First-principles data

## a shorted capacitor of wurtzite AlN (0001) between Pt(111) electrodes, 8 cation planes thick, fcc Pt strained to fit the film, abrupt single-domain model, with 2/3 N added for each outermost cation at its top interface, polarized away from the top interface, at the interface that the polarization points away from
r2SCAN+rVV10 results
remark: not checked against measurements; an electrode reconstructed
N(film)–Pt(electrode) contacts per unit interface area: 4.0 per nm²
minimum d(N–Pt) across the interface (film N, electrode Pt): 2.05 angstrom
average N–Pt contact length (N in the film, Pt in the electrode): 2.05 angstrom